Calculated properties

crystal  theory  remark  reaction threshold energy from thermochemistry at 0 K [eV]
the gas-phase dissociative ionization e⁻ + AlMe2(NEt2) → AlMe(NEt2) + CH3⁺ + 2 e⁻  ωB97M-V//ωB97X-D3(BJ)  not checked against measurements  13.44